{"compound": "Zr6GaSb (zirconium gallium antimonide)", "space_group": "No. 200", "method": "LAK", "formation enthalpy [eV/atom]": -0.33}